Calculated properties

Formula; Symmetry; Case; Theory; Mean Mo 3d5/2 core-level binding energy from core-hole calculations [eV]; Maximum Mo 3d5/2 BE difference between sites [eV]
Mo2O3; R-3c; element: Mo; r2SCAN, with a core hole; 228.60; 0.00